At the optB88-vdW//rev-vdW-DF2 level, the reaction Ir(MeCp)* + O* → Ir* + cyclo[C(CH3)(O)CHCHCHCH]* on Ir(111) (remark: this method puts whole depositions too far uphill) shows a reaction energy for separately adsorbed reactants and products of 1.14 eV.